DFT results

[rev-vdW-DF2] adsorbed Al(CH3)3 on NiAl(110) (mixed Al/Ni termination, Cl precoverage 7.5 nm⁻²), 0.94 nm² cell (remark: a rough estimate, and no saddle): energy barrier for the molecule to penetrate the adlayer, relative to the gas phase = 0.15 eV
[RPBE//rev-vdW-DF2] H2 on Ir(111) with 6.8 preadsorbed I atoms per nm², 1.03 nm² cell (remark: a rough estimate, and no saddle): energy barrier for the molecule to penetrate the adlayer, relative to the gas phase = 0.86 eV